Crystal, Case, Theory, Remark, Result
CH₃OH at Al-terminated ZrAl₃(110) (D0₂₃ phase), -, detailed balance with unit sticking on r²SCAN+rVV10//rev-vdW-DF2, the same calculation in rev-vdW-DF2 missed its lab check on binding energies, log10(k_des/s⁻¹) at 200 °C 7.5; log10(k_des/s⁻¹) at 300 °C 8.9; log10(k_des/s⁻¹) at 400 °C 9.9
adsorbed CH₃C(CH₂)NH₂ on Al-terminated NiAl(100), -, detailed balance with unit sticking on r²SCAN+rVV10//rev-vdW-DF2, the same calculation in rev-vdW-DF2 missed its lab check on binding energies, log10(k_des/s⁻¹) at 200 °C -10.4; log10(k_des/s⁻¹) at 300 °C -5.3; log10(k_des/s⁻¹) at 400 °C -1.8
"cyclopentadienyl complex [AlCp(CH₃CH(CH₂)CH₃)2] on the (Al,Ru)-terminated RuAl(110) facet", -, detailed balance with unit sticking on rev-vdW-DF2, "this method missed its lab check on binding energies; an adsorbate's ring lies on the surface, and has nearly left its metal", log10(k_des/s⁻¹) at 200 °C -16.1; log10(k_des/s⁻¹) at 300 °C -9.5; log10(k_des/s⁻¹) at 400 °C -4.9
adsorbed Al(C₂H₅)₂Cl on Al-terminated Ni₂Al₃(10-11), -, detailed balance with unit sticking on RPBE//rev-vdW-DF2, the same calculation in rev-vdW-DF2 missed its lab check on binding energies, log10(k_des/s⁻¹) at 200 °C 8.3; log10(k_des/s⁻¹) at 300 °C 9.8; log10(k_des/s⁻¹) at 400 °C 10.9
Al(CH3CH(CH2)CH3)2(iPr-amd) adsorbed on Al/Cu-terminated η2-CuAl(001) (axes b < c < a), "iPr-amd: N,N'-diisopropylacetamidinate", detailed balance with unit sticking on optB88-vdW//rev-vdW-DF2, "the same calculation in rev-vdW-DF2 missed its lab check on binding energies; some starts fell apart, so it may be short-lived", log10(k_des/s⁻¹) at 200 °C 4.6; log10(k_des/s⁻¹) at 300 °C 7.6; log10(k_des/s⁻¹) at 400 °C 9.7
Cu(iPr-amd) adsorbed on Al-terminated θ-CuAl2(001), "iPr-amd: N,N'-diisopropylacetamidinate", detailed balance with unit sticking on RPBE//rev-vdW-DF2, the same calculation in rev-vdW-DF2 missed its lab check on binding energies, log10(k_des/s⁻¹) at 400 °C -1.2
BF₃ on the (111) surface of platinum, -, detailed balance with unit sticking on rev-vdW-DF2, this method missed its lab check on binding energies, log10(k_des/s⁻¹) at 200 °C 12.8; log10(k_des/s⁻¹) at 300 °C 13.0; log10(k_des/s⁻¹) at 400 °C 13.1